1. Mg8In (I4/mmm, No. 139), neutral N interstitial, 27-site supercell, μ_Mg at the Mg-rich limit: r2SCAN+D3(BJ) formation enthalpy -1.62 eV
2. δ-Al3Ni2 (P-3m1, No. 164): HSE06 calculated energy band gap 0.00 eV
3. ordered WSe0.5Te1.5 (Pmc21, No. 26), two-dimensional crystal, 1-layer-thick film: r2SCAN+rVV10 (remark: doubtful) CBM depth below vacuum 3.53 eV
4. Ti5Nb (Amm2, No. 38), (010) facet, film thickness 6.5 Å: r²SCAN work function φ 3.33 eV
5. AgAuS2 (C2/m): r²SCAN length of lattice vector a 7.865 angstrom, b 3.525 angstrom, c 6.556 angstrom, ρ 7.273 g/cc, mean nearest-neighbour (NN) spacing 2.389 angstrom, β (conventional cell) 112.0 deg
6. Ru3CuAl4 (P4/mmm), neutral Ru vacancy (site 3 of 3), 32-atom cell: PBEsol density of electronic states g(E) within roughly 0.4 eV on either side of the Fermi level 0.391 states/eV per atom
7. sodium copper trifluoride (Pnma, No. 62), (100) facet, film thickness 8.3 Å: r²SCAN ionization energy 6.73 eV
8. antifluorite rubidium oxide (Fm-3m, No. 225): HSE06 length of lattice vector a 6.774 angstrom, ρ 3.995 g/cc, mean nearest-neighbour (NN) spacing 2.933 angstrom, shortest nearest-neighbor distance 2.933 angstrom [observed: a = 6.755 Å (anti-fluorite, 298 K), density 4 g/cm³ (cubic, 298 K)]